Simulation summary

r2SCAN predicts that Ti7NbN8 (Fm-3m) has a mean Bader basin volume (Ti) of 7.8 Å³, a mean Bader basin volume (Nb) of 10.6 Å³ and a mean Bader basin volume (N) of 11.2 Å³.

r²SCAN+U gives monoclinic Mn2(SO4)3 (P21/c, No. 14) a volume of 12.1 Å³/atom.

r2SCAN predicts that half-Heusler MgNiSb has an elastic constant (C11) of 159 GPa, an elastic constant (C12) of 60.2 GPa and an elastic constant (C44) of 49.0 GPa.

r2SCAN gives SrTaON2 (C2/m) an elastic constant (C46) of 13.3 GPa.

r2SCAN gives orthorhombic ScNiSi2 (Cmcm, No. 63) an electrons per atom (filled shells, Sc 3d) of 1.9, a band centre from the Fermi level (filled shells, Sc 3d) of -2.38 eV, an electrons per atom (filled shells, Ni 3d) of 8.9, a band centre from the Fermi level (filled shells, Ni 3d) of -2.79 eV, an electrons per atom (filled shells, Si 3p) of 3.1 and a band centre from the Fermi level (filled shells, Si 3p) of -4.18 eV.

r2SCAN predicts that tetragonal Ba2Zn3InGa4 (P-4m2, No. 115) has a plasma frequency of 4.88 eV, a rms Fermi velocity of 7.37 ×10⁵ m/s, a resistivity times mean free path of 16.0 ×10⁻¹⁶ Ω m², a lowest plasma frequency of 3.72 eV, a highest plasma frequency of 5.37 eV and a resistivity times mean free path along best axis of 13.1 ×10⁻¹⁶ Ω m².

r2SCAN predicts that orthorhombic AcBO3 (Pnma, No. 62) has a computed least direct gap with spin-orbit coupling of 5.63 eV.

r2SCAN predicts that tetragonal MgAg2Sb (P4/mmm, No. 123) has a resistivity times mean free path along worst axis of 17.3 ×10⁻¹⁶ Ω m².